Calculated properties

Compound  Symmetry  System  Method  Remark  Formation energy [eV]
Sr2Au3Al4Sb  P-4m2  neutral H interstitial, 30-atom cell, from the pure elements  DFT-HSE06  doubtful: it includes the strain energy of another functional's geometry  0.2